DFT results

reaction Al(N(CH3)2)3* → Al(N(CH3)2)2* + N(CH3)2* on Al/Ni-terminated NiAl(110) precovered with 3.0 (Cp) per nm², in-plane cell area 1.64 nm² / r2SCAN+rVV10//rev-vdW-DF2 (remark: the same calculation in rev-vdW-DF2 missed its lab check on clean surfaces' barriers; the layer rearranges into a higher form than its reference, and a lower one may exist) / E_a from the adsorbed reactant 1.52 eV / transition-state energy relative to the gas-phase reactant 0.61 eV
MoOBr4* dissociation to MoBr4* and O* on Mo/Si-terminated t-MoSi2(110) / rev-vdW-DF2 (remark: this method missed its lab check) / E_a from the adsorbed reactant 0.72 eV / transition-state energy relative to the gas-phase reactant -4.85 eV
Si3H8* → SiH3SiHSiH3* + H* on the Si-terminated CoSi2(111) surface with 3.4 acac/nm² preadsorbed, 1.49 nm² cell, acac: acetylacetonate / RPBE//rev-vdW-DF2 (remark: the layer has a lower arrangement that the search missed; the barrier may be too high, as the path starts above the reactants' lowest state; the surface itself rearranges; the layer rearranges into a higher form than its reference, and a lower one may exist; the barrier may be too low, as DFT didn't follow the whole path; the reactant is unbound in this method, so this means little) / E_a from the adsorbed reactant 2.31 eV
Al(C2H5)Cl(ads) → AlCl(ads) + C2H5(ads) on Al/Cu-terminated θ CuAl2(101) / r2SCAN+rVV10//rev-vdW-DF2 (remark: the same calculation in rev-vdW-DF2 missed its lab check) / E_a from the adsorbed reactant 0.63 eV
SiCl2OH* → SiCl2* + OH* on Si-terminated Mo5Si3(110) / rev-vdW-DF2 (remark: this method missed its lab check) / E_a from the adsorbed reactant 0.56 eV
the reaction Si3H8* → SiH3SiHSiH3* + H* on Si-terminated Mo3Si(110) precovered with 7.4 Br per nm², 1.35 nm² cell / r2SCAN+rVV10//rev-vdW-DF2 (remark: the same calculation in rev-vdW-DF2 missed its lab check on clean surfaces' barriers; it may split as it lands; the saddle has no imaginary mode on a rigid slab) / E_a from the adsorbed reactant 1.06 eV
the reaction Si2Cl6* → SiCl2SiCl3* + Cl* on Si-terminated NiSi2(111) precovered with 15.6 Si per nm², 1.15 nm² cell / RPBE//rev-vdW-DF2 (remark: the reactant is unbound in this method, so this means little) / E_a from the adsorbed reactant 1.08 eV
the reaction Al(N(CH3)2)3I* → Al(N(CH3)2)2I* + N(CH3)2* on Al/Cu-terminated η2-CuAl(001) (axes b < c < a) / optB88-vdW//rev-vdW-DF2 (remark: the same calculation in rev-vdW-DF2 missed its lab check; DFT didn't follow the whole path) / E_a from the adsorbed reactant 0.81 eV
the reaction CH3C(C)CH2* → CH2C(C)CH2* + H* on Al-terminated D023-ZrAl3(110) / RPBE//rev-vdW-DF2 / E_a from the adsorbed reactant 1.18 eV
decomposition of surface-bound SiH3Cl to surface-bound SiH2Cl and H on Si-terminated MnP-type RhSi(011) (b < a < c) bearing a Cl precoverage of 8.8 per nm², in-plane cell area 1.58 nm² / rev-vdW-DF2 (remark: this method missed its lab check on clean surfaces' barriers) / E_a from the adsorbed reactant 0.56 eV / transition-state energy relative to the gas-phase reactant 0.29 eV
NH3* → NH2* + H* on Cp-precovered Ir(211) (1.6 Cp/nm²), in-plane cell area 1.82 nm² / r2SCAN+rVV10//rev-vdW-DF2 (remark: the same calculation in rev-vdW-DF2 missed its lab check on clean surfaces' barriers) / E_a from the adsorbed reactant 1.06 eV / transition-state energy relative to the separately adsorbed products 1.83 eV
RhCl(CO)* dissociation to RhCl* + CO* on CO-precovered Rh(211) (5.6 CO nm⁻²), in-plane cell area 1.07 nm² / RPBE//rev-vdW-DF2 (remark: an adsorbed state may be short-lived; the saddle has no imaginary mode on a rigid slab; the saddle is mainly another motion than the bond's breaking) / E_a from the adsorbed reactant 0.18 eV